Calculated properties

According to r2SCAN+rVV10, the reaction SiH4 → SiH3* + H* (opening one of the surface's Si-O bonds) on a-SiO2 in the dried state (surface concentration of free OH: 1.4/nm²) with Si sites that are strained and exposed (1.45 nm² of surface per supercell) (remark: one patch of a glass that a learned potential made; the slab has a lower form) has a Si-O distance of the bond formed in the reaction, in the product geometry of 1.64 Å and a H-Si distance of the bond formed in the reaction, in the product geometry of 1.46 Å.